VPO4 (space group Cc)
functional: r²SCAN+U shifted to the HSE06 gap
principal refractive index at 589 nm (axis inclined 44° to c): 1.87
real part of the refractive index for E ∥ b at 589 nm: 1.89
refractive index n at 13° from [100] (λ = 589 nm): 2.05